Calculated properties

Ca₃In₆BiSb₂ in No. 12 | DFT (LDA) | calculated electronic band gap: 0.00 eV